Crystal & System & Functional & Remark & Defect segregation energy with respect to bulk RhAl (negative = bound) [eV] \\
\hline
diffusion of the interstitial C along the Σ3 (111)[1-10] symmetric tilt grain boundary in CsCl-type RhAl & - & RPBE & not checked against measurements & -1.90 \\
diffusion of the Al self-interstitial along the coincidence interface of RhAl(110) with O-terminated α-quartz SiO2(0001) & matched at 10:6 surface cells, rotated by 0°, SiO2 strained by 0.9% and -1.1% & r²SCAN & this method missed its lab check; an idealized interface & -10.39 \\